Relaxed structures from a DFT study of these cases:
- a 2-atom Al cluster on hydroxylated monoclinic HfO2(-111), with 2.3 terminal OH and 2.3 bridging OH per nm²
- a single Al adatom on hydroxylated monoclinic HfO2(-111), with 2.3 terminal OH and 2.3 bridging OH per nm²
- a 3-atom Al cluster on hydroxylated monoclinic HfO2(-111), with 2.3 terminal OH and 2.3 bridging OH per nm²
- a 4-atom Al cluster on hydroxylated monoclinic HfO2(-111), with 2.3 terminal OH and 2.3 bridging OH per nm²
- a 5-atom Al cluster on hydroxylated monoclinic HfO2(-111), with 2.3 terminal OH and 2.3 bridging OH per nm²
- a 6-atom Al cluster on hydroxylated monoclinic HfO2(-111), with 2.3 terminal OH and 2.3 bridging OH per nm²

They can include metastable forms and reference structures, such as a clean host or a free molecule. Learned potentials proposed many of the starting structures, and made any amorphous part.

A slab (Al4H12Hf36O78), relaxed in rev-vdW-DF2 with the first 45 atoms held:
130
Lattice="11.8704 0 0 -4.9449 11.0328 0 0 0 29.8" pbc="T T F"
H 5.752 0.768 2.002
H 0.146 4.445 2.002
H 6.412 8.123 2.002
O 6.536 0.736 2.554
O 0.931 4.414 2.554
O 7.197 8.091 2.554
H 7.313 2.318 2.788
H 1.708 5.995 2.788
H -3.897 9.673 2.788
O 7.826 3.063 3.194
O 2.221 6.74 3.194
O -3.384 10.418 3.194
O 10.59 0.437 3.717
O 4.985 4.115 3.717
O -0.62 7.792 3.717
O 4.18 0.523 3.891
O -1.425 4.201 3.891
O 4.84 7.878 3.891
O 1.743 1.993 4.308
Hf 9.5 2.306 4.263
O 8.008 5.67 4.308
Hf 3.895 5.984 4.263
O 2.403 9.348 4.308
Hf -1.71 9.662 4.263
Hf 6.26 0.164 4.484
O 8.253 0.694 4.527
Hf 3.756 2.563 4.467
Hf 0.655 3.842 4.484
O 2.648 4.372 4.527
Hf -1.849 6.241 4.467
Hf 6.92 7.519 4.484
O -2.957 8.05 4.527
Hf 4.416 9.918 4.467
Hf 0.508 0.409 4.787
Hf 6.773 4.087 4.787
Hf 1.168 7.764 4.787
O 5.818 2.115 5.187
O 0.212 5.793 5.187
O 6.478 9.47 5.187
O -0.556 2.245 5.378
O 5.71 5.923 5.378
O 0.105 9.6 5.378
O 8.502 3.201 5.728
O 2.897 6.879 5.728
O -2.708 10.556 5.728
O -1.91 6.466 6.447
O 4.37 10.132 6.445
O 3.703 2.785 6.453
O 6.615 0.161 6.82
O 1.018 3.835 6.813
O 7.297 7.521 6.814
O 0.202 0.289 6.958
O 6.47 3.971 6.967
O 0.863 7.658 6.969
Hf 5.471 1.987 7.34
Hf -0.119 5.672 7.33
Hf 6.16 9.326 7.301
Hf -0.273 2.29 7.544
O 4.208 0.406 7.598
O -1.398 4.088 7.591
Hf 6.01 5.969 7.567
O 4.879 7.766 7.586
Hf 0.395 9.646 7.63
O 9.612 1.667 7.695
O 4.044 5.344 7.735
O -1.586 9.044 7.747
Hf 8.507 3.49 7.754
Hf 2.902 7.163 7.764
Hf -2.693 10.856 7.765
Hf 8.357 0.095 8.004
Hf 2.775 3.783 8.039
Hf -2.81 7.449 8.052
O 1.743 1.809 8.356
O 8.032 5.472 8.379
O 2.456 9.147 8.353
O 1.633 5.628 8.546
O 7.218 1.94 8.582
O -3.98 9.309 8.585
O -1.082 6.632 8.898
O 5.209 10.306 8.896
O 4.517 2.871 8.959
O -0.326 2.544 9.594
O 6.004 6.32 9.605
O 0.454 9.988 9.656
O 8.834 3.507 9.911
O 3.22 7.211 9.942
O -2.414 10.956 9.967
O 2.415 3.68 10.138
O 3.091 11.03 10.13
O -3.191 7.322 10.194
Hf 1.409 1.708 10.483
Hf 7.748 5.368 10.52
Hf 2.112 9.017 10.519
Hf 7.649 1.959 10.752
O -0.011 5.031 10.819
Hf -3.609 9.34 10.755
O 6.492 3.809 10.868
Hf 1.975 5.618 10.855
O 6.301 8.779 10.949
Hf 5.135 10.559 10.859
O 0.217 0.116 11.04
Hf 4.48 3.354 10.993
Hf -1.123 6.799 10.994
O 0.902 7.419 11.033
Hf -1.271 3.451 11.121
Hf 5.007 7.178 11.099
O 5.653 1.457 11.202
O -1.521 8.94 11.27
Hf -0.647 10.874 11.276
O 9.627 1.548 11.472
O 4.058 5.321 11.486
O 9.487 5.217 11.637
O 3.925 9.01 11.625
O 3.122 1.72 11.661
O 1.183 9.96 12.139
O 0.401 2.696 12.162
O 6.676 6.323 12.171
H 0.917 3.48 12.552
H 7.24 6.916 12.705
O 1.718 4.932 12.769
O 7.468 1.987 12.919
O -3.515 9.015 12.887
H 1.302 9.696 13.076
Al 5.694 1.711 13.239
Al -1.637 8.552 13.241
H 2.489 4.868 13.361
H 8.215 1.766 13.496
H -4.028 9.549 13.517
Al 3.231 1.823 13.586
Al -0.588 10.741 14.432

A slab (Al4H12Hf36O78), relaxed in PBEsol with the first 45 atoms held:
130
Lattice="11.8704 0 0 -4.9449 11.0328 0 0 0 29.8" pbc="T T F"
H 5.752 0.768 2.002
H 0.146 4.445 2.002
H 6.412 8.123 2.002
O 6.536 0.736 2.554
O 0.931 4.414 2.554
O 7.197 8.091 2.554
H 7.313 2.318 2.788
H 1.708 5.995 2.788
H -3.897 9.673 2.788
O 7.826 3.063 3.194
O 2.221 6.74 3.194
O -3.384 10.418 3.194
O 10.59 0.437 3.717
O 4.985 4.115 3.717
O -0.62 7.792 3.717
O 4.18 0.523 3.891
O -1.425 4.201 3.891
O 4.84 7.878 3.891
O 1.743 1.993 4.308
Hf 9.5 2.306 4.263
O 8.008 5.67 4.308
Hf 3.895 5.984 4.263
O 2.403 9.348 4.308
Hf -1.71 9.662 4.263
Hf 6.26 0.164 4.484
O 8.253 0.694 4.527
Hf 3.756 2.563 4.467
Hf 0.655 3.842 4.484
O 2.648 4.372 4.527
Hf -1.849 6.241 4.467
Hf 6.92 7.519 4.484
O -2.957 8.05 4.527
Hf 4.416 9.918 4.467
Hf 0.508 0.409 4.787
Hf 6.773 4.087 4.787
Hf 1.168 7.764 4.787
O 5.818 2.115 5.187
O 0.212 5.793 5.187
O 6.478 9.47 5.187
O -0.556 2.245 5.378
O 5.71 5.923 5.378
O 0.105 9.6 5.378
O 8.502 3.201 5.728
O 2.897 6.879 5.728
O -2.708 10.556 5.728
O 3.692 2.765 6.437
O -1.897 6.456 6.431
O 4.369 10.133 6.427
O 6.611 0.165 6.795
O 1.012 3.83 6.801
O 7.277 7.507 6.791
O 0.206 0.301 6.929
O 6.473 3.978 6.944
O 0.867 7.65 6.95
Hf 5.476 1.979 7.302
Hf -0.112 5.652 7.285
Hf 6.159 9.327 7.282
Hf -0.271 2.284 7.532
O 4.219 0.403 7.609
O -1.391 4.093 7.606
Hf 5.994 5.962 7.585
O 4.887 7.767 7.595
Hf 0.404 9.642 7.581
O 9.616 1.697 7.688
Hf 8.498 3.51 7.738
O 4.017 5.353 7.686
Hf 2.913 7.177 7.743
O -1.572 9.034 7.714
Hf -2.695 10.838 7.753
Hf 8.361 0.121 7.969
Hf 2.782 3.783 8.013
Hf -2.853 7.476 7.985
O 8.045 5.485 8.345
O 2.459 9.161 8.312
O 1.743 1.782 8.35
O 7.223 1.969 8.533
O 1.634 5.625 8.523
O -3.971 9.313 8.506
O -1.077 6.637 8.842
O 5.221 10.362 8.82
O 4.539 2.95 8.868
O -0.299 2.56 9.575
O 5.971 6.193 9.603
O 0.45 9.926 9.603
O 8.733 3.532 9.935
O 3.214 7.239 9.904
O -2.414 10.911 9.952
O 8.034 0.006 10.059
O 2.37 3.625 10.107
O -3.193 7.342 10.079
Hf 1.438 1.678 10.462
Hf 7.692 5.428 10.504
Hf 2.154 9.019 10.481
Hf 7.621 1.921 10.742
Hf 1.961 5.66 10.723
O -0.003 5.038 10.81
Hf -1.135 6.881 10.794
O 6.28 8.792 10.801
Hf -3.614 9.292 10.831
Hf 5.171 10.58 10.772
O 5.616 1.398 10.886
Hf 4.414 3.187 10.9
O 0.869 7.428 10.89
Hf -1.31 3.494 11.02
O 0.248 0.122 11.075
Hf 4.951 7.243 11.138
Hf -0.614 10.787 11.141
O 6.505 3.809 11.245
O 4.075 5.185 11.183
O 9.643 1.548 11.382
O -1.543 8.886 11.365
O -2.353 5.341 11.55
O 3.942 9.113 11.519
O 3.16 1.661 11.652
O 6.736 6.435 12.08
O 1.155 9.931 12.05
O 0.304 2.672 12.159
H 7.239 7.194 12.53
H 0.057 1.914 12.72
O -3.858 8.669 12.746
O 1.925 5.216 12.767
O 7.584 2.261 12.853
H 1.5 4.373 13.028
H 1.209 9.863 13.013
Al 3.774 5.538 13.142
Al 6.266 3.506 13.183
H -3.058 8.662 13.299
Al 4.17 1.462 13.448
H 8.057 1.763 13.536
Al 4.451 3.643 14.807

A slab (Al4H12Hf36O78), relaxed in rev-vdW-DF2 with the first 45 atoms held:
130
Lattice="11.8704 0 0 -4.9449 11.0328 0 0 0 29.8" pbc="T T F"
H 5.752 0.768 2.002
H 0.146 4.445 2.002
H 6.412 8.123 2.002
O 6.536 0.736 2.554
O 0.931 4.414 2.554
O 7.197 8.091 2.554
H 7.313 2.318 2.788
H 1.708 5.995 2.788
H -3.897 9.673 2.788
O 7.826 3.063 3.194
O 2.221 6.74 3.194
O -3.384 10.418 3.194
O 10.59 0.437 3.717
O 4.985 4.115 3.717
O -0.62 7.792 3.717
O 4.18 0.523 3.891
O -1.425 4.201 3.891
O 4.84 7.878 3.891
O 1.743 1.993 4.308
Hf 9.5 2.306 4.263
O 8.008 5.67 4.308
Hf 3.895 5.984 4.263
O 2.403 9.348 4.308
Hf -1.71 9.662 4.263
Hf 6.26 0.164 4.484
O 8.253 0.694 4.527
Hf 3.756 2.563 4.467
Hf 0.655 3.842 4.484
O 2.648 4.372 4.527
Hf -1.849 6.241 4.467
Hf 6.92 7.519 4.484
O -2.957 8.05 4.527
Hf 4.416 9.918 4.467
Hf 0.508 0.409 4.787
Hf 6.773 4.087 4.787
Hf 1.168 7.764 4.787
O 5.818 2.115 5.187
O 0.212 5.793 5.187
O 6.478 9.47 5.187
O -0.556 2.245 5.378
O 5.71 5.923 5.378
O 0.105 9.6 5.378
O 8.502 3.201 5.728
O 2.897 6.879 5.728
O -2.708 10.556 5.728
O -1.905 6.45 6.447
O 4.362 10.121 6.442
O 3.686 2.76 6.454
O 6.613 0.163 6.81
O 1.015 3.828 6.817
O 7.279 7.5 6.81
O 0.203 0.296 6.948
O 6.47 3.974 6.962
O 0.863 7.644 6.968
Hf 5.474 1.981 7.327
Hf -0.114 5.655 7.308
Hf 6.162 9.327 7.304
O 4.217 0.402 7.642
Hf -0.273 2.279 7.558
O -1.392 4.091 7.639
Hf 5.993 5.953 7.619
O 4.888 7.763 7.638
Hf 0.401 9.636 7.608
O 9.612 1.688 7.692
O 4.013 5.344 7.695
O -1.576 9.024 7.721
Hf 8.496 3.503 7.756
Hf 2.912 7.169 7.761
Hf -2.698 10.83 7.773
Hf 8.36 0.108 7.993
Hf 2.78 3.769 8.043
Hf -2.857 7.465 8.021
O 2.46 9.152 8.341
O 1.745 1.776 8.383
O 8.046 5.477 8.382
O -3.975 9.306 8.542
O 7.219 1.961 8.568
O 1.629 5.619 8.564
O 4.547 2.958 8.914
O -1.073 6.636 8.887
O 5.228 10.359 8.86
O -0.314 2.533 9.618
O 0.433 9.897 9.643
O 5.954 6.146 9.656
O 3.215 7.223 9.948
O 8.73 3.52 9.973
O -2.412 10.899 9.994
O -3.202 7.326 10.137
O 3.083 11.023 10.096
O 2.368 3.615 10.156
Hf 1.435 1.665 10.512
Hf 2.148 9.011 10.524
Hf 7.688 5.405 10.56
Hf 7.606 1.901 10.791
O -0.007 5.016 10.837
Hf 1.956 5.642 10.773
O 6.277 8.769 10.843
Hf 5.169 10.57 10.827
O 5.598 1.379 10.894
Hf -1.138 6.866 10.855
Hf -3.617 9.279 10.908
Hf 4.415 3.177 10.971
O 0.869 7.419 10.957
O 0.245 0.111 11.135
Hf -1.317 3.473 11.084
Hf 4.942 7.229 11.208
Hf -0.619 10.779 11.205
O 6.515 3.781 11.34
O 4.059 5.175 11.294
O -1.54 8.868 11.431
O 9.632 1.537 11.455
O -2.359 5.319 11.633
O 3.934 9.104 11.587
O 3.143 1.654 11.729
O 1.173 9.941 12.116
O 0.309 2.668 12.234
O 6.729 6.408 12.155
H 7.218 7.129 12.645
H 0.089 1.928 12.826
O -3.862 8.738 12.85
O 7.511 2.11 12.929
O 1.895 5.269 12.85
H 1.454 4.449 13.144
H 1.235 9.797 13.07
Al 6.279 3.44 13.296
Al 3.748 5.596 13.263
H -3.076 8.758 13.421
Al 4.112 1.421 13.553
H 8.039 1.633 13.587
Al 4.407 3.637 14.875

A slab (Al5H12Hf36O78, net moment 1 μB), relaxed in r2SCAN+rVV10 with the first 45 atoms held:
131
Lattice="11.8704 0 0 -4.9449 11.0328 0 0 0 29.8" pbc="T T F"
H 5.752 0.768 2.002
H 0.146 4.445 2.002
H 6.412 8.123 2.002
O 6.536 0.736 2.554
O 0.931 4.414 2.554
O 7.197 8.091 2.554
H 7.313 2.318 2.788
H 1.708 5.995 2.788
H -3.897 9.673 2.788
O 7.826 3.063 3.194
O 2.221 6.74 3.194
O -3.384 10.418 3.194
O 10.59 0.437 3.717
O 4.985 4.115 3.717
O -0.62 7.792 3.717
O 4.18 0.523 3.891
O -1.425 4.201 3.891
O 4.84 7.878 3.891
O 1.743 1.993 4.308
Hf 9.5 2.306 4.263
O 8.008 5.67 4.308
Hf 3.895 5.984 4.263
O 2.403 9.348 4.308
Hf -1.71 9.662 4.263
Hf 6.26 0.164 4.484
O 8.253 0.694 4.527
Hf 3.756 2.563 4.467
Hf 0.655 3.842 4.484
O 2.648 4.372 4.527
Hf -1.849 6.241 4.467
Hf 6.92 7.519 4.484
O -2.957 8.05 4.527
Hf 4.416 9.918 4.467
Hf 0.508 0.409 4.787
Hf 6.773 4.087 4.787
Hf 1.168 7.764 4.787
O 5.818 2.115 5.187
O 0.212 5.793 5.187
O 6.478 9.47 5.187
O -0.556 2.245 5.378
O 5.71 5.923 5.378
O 0.105 9.6 5.378
O 8.502 3.201 5.728
O 2.897 6.879 5.728
O -2.708 10.556 5.728
O 3.69 2.753 6.437
O -1.902 6.454 6.435
O 4.376 10.131 6.433
O 6.599 0.165 6.797
O 1.005 3.827 6.787
O 7.284 7.52 6.806
O 0.204 0.289 6.945
O 0.848 7.645 6.943
O 6.477 3.976 6.95
Hf 5.479 1.991 7.296
Hf -0.101 5.66 7.296
Hf 6.15 9.329 7.298
Hf -0.278 2.28 7.538
O -1.379 4.086 7.598
Hf 5.993 5.963 7.601
O 4.896 7.761 7.588
Hf 0.379 9.627 7.557
O 4.216 0.413 7.657
O 9.618 1.672 7.677
Hf 8.52 3.505 7.74
O 4.028 5.349 7.668
Hf 2.92 7.151 7.741
O -1.611 9.038 7.691
Hf -2.701 10.853 7.754
Hf 8.357 0.105 7.968
Hf 2.745 3.808 8.003
Hf -2.852 7.457 7.999
O 8.053 5.48 8.349
O 2.455 9.149 8.275
O 1.738 1.798 8.352
O 7.237 1.96 8.523
O 1.641 5.635 8.506
O -3.995 9.318 8.575
O 4.543 3.015 8.842
O -1.09 6.629 8.851
O 5.193 10.312 8.873
O -0.334 2.525 9.583
O 6.002 6.207 9.628
O 0.386 9.783 9.572
O 8.804 3.518 9.9
O 3.284 7.231 9.873
O -2.433 10.915 9.954
O 2.395 3.659 10.076
O -3.177 7.358 10.124
O 3.063 11.007 10.062
Hf 2.143 8.949 10.383
Hf 1.403 1.719 10.488
Hf 7.711 5.36 10.498
O 5.593 1.387 10.708
Hf 7.577 1.947 10.712
Hf 4.489 3.246 10.806
O 0.002 5.046 10.794
Hf -1.1 6.83 10.811
Hf -3.668 9.311 10.781
Hf 5.12 10.598 10.829
Hf 2.039 5.636 10.913
O 0.875 7.416 10.881
O 0.196 0.11 10.982
O 6.527 3.735 11.01
O 6.245 8.787 10.988
Hf -0.614 10.901 11.022
Hf -1.278 3.489 11.067
Hf 4.934 7.14 11.236
O 4.112 5.168 11.287
O -1.534 8.879 11.435
O 9.553 1.573 11.469
O 3.183 1.773 11.618
O -2.356 5.307 11.576
O 3.853 9.139 11.663
O 1.219 9.964 12.004
O 0.364 2.688 12.102
O 6.723 6.293 12.117
H 1.854 10.672 12.235
H 0.908 3.424 12.519
O 1.732 4.831 12.748
O 7.179 1.345 12.828
H 7.206 6.782 12.791
O -3.492 8.894 12.93
H 8.022 1.281 13.294
Al 3.229 7.928 13.339
Al -1.696 9.426 13.269
Al 3.231 1.054 13.441
H 2.44 4.852 13.399
H 7.698 9.226 13.528
Al 5.671 0.736 13.895
Al 0.908 9.15 13.915

A slab (Al5H12Hf36O78, net moment 1 μB), relaxed in r2SCAN+rVV10 with the first 45 atoms held:
131
Lattice="11.8704 0 0 -4.9449 11.0328 0 0 0 29.8" pbc="T T F"
H 5.752 0.768 2.002
H 0.146 4.445 2.002
H 6.412 8.123 2.002
O 6.536 0.736 2.554
O 0.931 4.414 2.554
O 7.197 8.091 2.554
H 7.313 2.318 2.788
H 1.708 5.995 2.788
H -3.897 9.673 2.788
O 7.826 3.063 3.194
O 2.221 6.74 3.194
O -3.384 10.418 3.194
O 10.59 0.437 3.717
O 4.985 4.115 3.717
O -0.62 7.792 3.717
O 4.18 0.523 3.891
O -1.425 4.201 3.891
O 4.84 7.878 3.891
O 1.743 1.993 4.308
Hf 9.5 2.306 4.263
O 8.008 5.67 4.308
Hf 3.895 5.984 4.263
O 2.403 9.348 4.308
Hf -1.71 9.662 4.263
Hf 6.26 0.164 4.484
O 8.253 0.694 4.527
Hf 3.756 2.563 4.467
Hf 0.655 3.842 4.484
O 2.648 4.372 4.527
Hf -1.849 6.241 4.467
Hf 6.92 7.519 4.484
O -2.957 8.05 4.527
Hf 4.416 9.918 4.467
Hf 0.508 0.409 4.787
Hf 6.773 4.087 4.787
Hf 1.168 7.764 4.787
O 5.818 2.115 5.187
O 0.212 5.793 5.187
O 6.478 9.47 5.187
O -0.556 2.245 5.378
O 5.71 5.923 5.378
O 0.105 9.6 5.378
O 8.502 3.201 5.728
O 2.897 6.879 5.728
O -2.708 10.556 5.728
O 3.712 2.796 6.431
O -1.896 6.484 6.436
O 4.376 10.134 6.434
O 6.626 0.171 6.788
O 1.013 3.843 6.797
O 7.289 7.521 6.817
O 6.469 3.98 6.947
O 0.856 7.655 6.949
O 0.207 0.293 6.953
Hf 5.491 1.984 7.282
Hf -0.138 5.679 7.333
Hf 6.155 9.33 7.313
O 4.207 0.423 7.533
Hf -0.268 2.292 7.539
O -1.396 4.081 7.529
Hf 0.387 9.648 7.534
Hf 6 5.979 7.577
O 4.876 7.764 7.562
O 9.631 1.674 7.719
Hf 8.517 3.515 7.735
O 4.027 5.36 7.712
Hf 2.909 7.18 7.747
O -1.575 9.042 7.742
Hf -2.695 10.862 7.745
Hf 8.386 0.098 7.983
Hf 2.753 3.806 7.982
Hf -2.811 7.441 8.037
O 1.766 1.814 8.33
O 8.034 5.485 8.334
O 2.417 9.169 8.317
O 7.224 1.966 8.535
O 1.636 5.633 8.536
O -3.973 9.307 8.573
O 4.536 2.952 8.861
O -1.137 6.543 8.907
O 5.187 10.248 8.891
O 0.421 10.087 9.543
O -0.258 2.664 9.559
O 6.029 6.297 9.611
O 8.82 3.545 9.862
O 3.252 7.245 9.884
O -2.369 10.949 9.896
O 8.029 0.036 10.072
O 2.416 3.697 10.085
O -3.193 7.359 10.171
Hf 2.084 9.065 10.437
Hf 1.485 1.735 10.47
Hf 7.751 5.372 10.483
O 0.828 7.499 10.568
Hf 7.599 1.981 10.682
Hf 1.996 5.688 10.747
Hf -3.565 9.346 10.722
O 0.239 0.153 10.813
Hf 4.491 3.218 10.81
O 5.638 1.427 10.907
Hf 5.137 10.745 10.881
O 6.529 3.765 10.992
O 0.051 5.118 10.958
Hf -1.122 6.93 11.037
Hf -1.253 3.535 11.054
O 6.276 8.802 11.129
Hf -0.584 10.857 11.06
Hf 4.924 7.12 11.152
O -1.597 9.009 11.33
O 9.601 1.681 11.428
O 4.051 5.198 11.371
O 3.865 9.129 11.517
O 3.255 1.698 11.573
O 9.5 5.267 11.554
O 0.393 2.651 12.097
O 6.725 6.277 12.086
O 1.006 9.943 12.115
H 0.936 3.291 12.592
H 6.843 0.325 12.726
O 7.4 1.143 12.778
O 1.846 4.973 12.863
O -3.847 9.233 12.873
H 6.758 5.95 12.986
Al 6.224 9.178 13.01
H 8.215 0.889 13.24
H 2.76 4.976 13.186
Al 3.748 8.585 13.384
Al 1.12 8.739 13.533
H -3.143 8.88 13.459
Al 0.748 6.108 13.834
Al -1.097 7.606 14.212

A slab (Al5H12Hf36O78, net moment 1 μB), relaxed in r2SCAN+rVV10 with the first 45 atoms held:
131
Lattice="11.8704 0 0 -4.9449 11.0328 0 0 0 29.8" pbc="T T F"
H 5.752 0.768 2.002
H 0.146 4.445 2.002
H 6.412 8.123 2.002
O 6.536 0.736 2.554
O 0.931 4.414 2.554
O 7.197 8.091 2.554
H 7.313 2.318 2.788
H 1.708 5.995 2.788
H -3.897 9.673 2.788
O 7.826 3.063 3.194
O 2.221 6.74 3.194
O -3.384 10.418 3.194
O 10.59 0.437 3.717
O 4.985 4.115 3.717
O -0.62 7.792 3.717
O 4.18 0.523 3.891
O -1.425 4.201 3.891
O 4.84 7.878 3.891
O 1.743 1.993 4.308
Hf 9.5 2.306 4.263
O 8.008 5.67 4.308
Hf 3.895 5.984 4.263
O 2.403 9.348 4.308
Hf -1.71 9.662 4.263
Hf 6.26 0.164 4.484
O 8.253 0.694 4.527
Hf 3.756 2.563 4.467
Hf 0.655 3.842 4.484
O 2.648 4.372 4.527
Hf -1.849 6.241 4.467
Hf 6.92 7.519 4.484
O -2.957 8.05 4.527
Hf 4.416 9.918 4.467
Hf 0.508 0.409 4.787
Hf 6.773 4.087 4.787
Hf 1.168 7.764 4.787
O 5.818 2.115 5.187
O 0.212 5.793 5.187
O 6.478 9.47 5.187
O -0.556 2.245 5.378
O 5.71 5.923 5.378
O 0.105 9.6 5.378
O 8.502 3.201 5.728
O 2.897 6.879 5.728
O -2.708 10.556 5.728
O 3.689 2.753 6.437
O -1.902 6.456 6.434
O 4.375 10.132 6.432
O 6.601 0.164 6.797
O 1.007 3.826 6.788
O 7.286 7.519 6.807
O 0.203 0.291 6.943
O 6.476 3.978 6.949
O 0.848 7.647 6.941
Hf 5.477 1.988 7.295
Hf -0.101 5.658 7.295
Hf 6.15 9.327 7.298
Hf -0.275 2.28 7.538
O -1.38 4.086 7.595
Hf 5.995 5.962 7.599
O 4.896 7.761 7.587
Hf 0.382 9.626 7.557
O 4.216 0.413 7.657
O 9.622 1.672 7.678
Hf 8.519 3.507 7.74
O 4.029 5.349 7.666
Hf 2.918 7.151 7.74
O -1.609 9.038 7.69
Hf -2.703 10.854 7.754
Hf 8.359 0.109 7.968
Hf 2.746 3.814 8.003
Hf -2.85 7.461 7.999
O 8.055 5.478 8.349
O 2.457 9.148 8.276
O 1.74 1.797 8.355
O 7.237 1.961 8.523
O 1.64 5.638 8.502
O -3.995 9.321 8.572
O 4.545 3.015 8.84
O -1.087 6.628 8.852
O 5.195 10.311 8.873
O -0.332 2.533 9.582
O 6.005 6.208 9.626
O 0.385 9.78 9.572
O 8.808 3.515 9.9
O 3.29 7.234 9.875
O -2.429 10.915 9.954
O 2.397 3.665 10.075
O -3.178 7.362 10.12
O 3.064 11.008 10.06
Hf 2.144 8.949 10.383
Hf 1.404 1.719 10.489
Hf 7.715 5.355 10.497
O 5.595 1.386 10.698
Hf 7.582 1.946 10.712
Hf 4.492 3.246 10.804
O 0.007 5.051 10.802
Hf -1.099 6.832 10.81
Hf -3.662 9.312 10.783
Hf 5.12 10.596 10.829
Hf 2.045 5.638 10.922
O 0.878 7.417 10.875
O 0.195 0.111 10.974
O 6.529 3.735 11.009
O 6.247 8.787 10.988
Hf -0.61 10.902 11.02
Hf -1.272 3.491 11.068
Hf 4.944 7.138 11.232
O 4.118 5.166 11.288
O -1.531 8.877 11.434
O 9.558 1.572 11.466
O 3.183 1.779 11.618
O -2.355 5.31 11.573
O 3.849 9.142 11.677
O 1.221 9.97 12.001
O 0.37 2.689 12.101
O 6.732 6.293 12.114
H 1.852 10.684 12.231
H 0.917 3.429 12.518
O 1.731 4.818 12.749
O 7.179 1.336 12.825
H 7.219 6.795 12.777
O -3.494 8.887 12.927
H 8.019 1.272 13.298
Al 3.246 7.95 13.322
Al -1.695 9.428 13.266
Al 3.227 1.054 13.432
H 2.435 4.832 13.405
H 7.693 9.213 13.524
Al 5.662 0.727 13.894
Al 0.914 9.149 13.914

A slab (Al5H12Hf36O78, net moment 1 μB), relaxed in r2SCAN+rVV10 with the first 45 atoms held:
131
Lattice="11.8704 0 0 -4.9449 11.0328 0 0 0 29.8" pbc="T T F"
H 5.752 0.768 2.002
H 0.146 4.445 2.002
H 6.412 8.123 2.002
O 6.536 0.736 2.554
O 0.931 4.414 2.554
O 7.197 8.091 2.554
H 7.313 2.318 2.788
H 1.708 5.995 2.788
H -3.897 9.673 2.788
O 7.826 3.063 3.194
O 2.221 6.74 3.194
O -3.384 10.418 3.194
O 10.59 0.437 3.717
O 4.985 4.115 3.717
O -0.62 7.792 3.717
O 4.18 0.523 3.891
O -1.425 4.201 3.891
O 4.84 7.878 3.891
O 1.743 1.993 4.308
Hf 9.5 2.306 4.263
O 8.008 5.67 4.308
Hf 3.895 5.984 4.263
O 2.403 9.348 4.308
Hf -1.71 9.662 4.263
Hf 6.26 0.164 4.484
O 8.253 0.694 4.527
Hf 3.756 2.563 4.467
Hf 0.655 3.842 4.484
O 2.648 4.372 4.527
Hf -1.849 6.241 4.467
Hf 6.92 7.519 4.484
O -2.957 8.05 4.527
Hf 4.416 9.918 4.467
Hf 0.508 0.409 4.787
Hf 6.773 4.087 4.787
Hf 1.168 7.764 4.787
O 5.818 2.115 5.187
O 0.212 5.793 5.187
O 6.478 9.47 5.187
O -0.556 2.245 5.378
O 5.71 5.923 5.378
O 0.105 9.6 5.378
O 8.502 3.201 5.728
O 2.897 6.879 5.728
O -2.708 10.556 5.728
O 3.7 2.787 6.435
O -1.891 6.449 6.431
O 4.357 10.123 6.427
O 6.617 0.164 6.795
O 1.022 3.837 6.813
O 7.274 7.505 6.799
O 0.862 7.646 6.942
O 0.205 0.305 6.952
O 6.47 3.982 6.95
Hf 5.477 1.998 7.306
Hf -0.101 5.65 7.29
Hf 6.145 9.335 7.3
Hf 0.388 9.646 7.526
O 4.215 0.412 7.57
Hf -0.265 2.294 7.595
O -1.379 4.091 7.586
Hf 5.992 5.962 7.598
O 4.875 7.761 7.594
O 9.63 1.681 7.706
Hf 8.528 3.501 7.735
O 4.016 5.362 7.72
Hf 2.916 7.176 7.746
O -1.582 9.031 7.68
Hf -2.698 10.861 7.738
Hf 8.377 0.106 7.986
Hf 2.787 3.773 8.026
Hf -2.841 7.466 7.963
O 8.068 5.475 8.32
O 2.405 9.159 8.322
O 1.772 1.803 8.352
O 7.234 1.973 8.515
O -3.971 9.309 8.51
O 1.628 5.632 8.551
O 5.175 10.284 8.842
O 4.527 2.943 8.878
O -1.055 6.634 8.858
O -0.273 2.596 9.627
O 6.034 6.245 9.613
O 0.362 9.951 9.568
O 8.831 3.546 9.927
O 3.185 7.273 9.931
O -2.394 10.86 9.877
O 7.992 0.001 10.078
O 2.433 3.661 10.143
O -3.168 7.349 10.065
Hf 7.752 5.359 10.435
Hf 2.089 9.069 10.444
Hf 1.464 1.689 10.487
Hf 7.56 1.98 10.68
Hf 1.971 5.652 10.731
Hf -3.614 9.296 10.708
Hf -1.122 6.906 10.811
O 6.298 8.714 10.761
O 5.619 1.397 10.88
O 6.497 3.797 10.925
O 0.028 5.109 10.944
O 0.874 7.479 10.928
Hf 5.184 10.594 10.859
O 0.267 0.085 10.963
Hf 4.473 3.162 10.953
Hf 4.945 7.243 11.143
Hf -0.627 10.823 11.062
Hf -1.277 3.54 11.196
O 9.647 1.549 11.31
O 4.07 5.298 11.293
O -1.584 8.937 11.428
O -2.343 5.383 11.55
O 3.238 1.556 11.557
O 3.823 9.088 11.574
O 0.506 2.677 12.098
O 1.041 10.003 12.104
O 6.845 6.334 12.17
O 7.625 1.847 12.786
O 2.086 5.26 12.798
H 6.516 5.627 12.762
O -3.809 8.782 12.803
H 1.577 10.468 12.765
H 0.302 2.226 12.929
Al 9.434 1.501 13.242
Al 3.918 4.97 13.226
H -2.942 8.722 13.219
H 1.361 4.851 13.278
H 6.965 2.24 13.369
Al 4.413 9.579 13.442
Al 6.653 7.844 13.501
Al 4.479 7.252 14.499
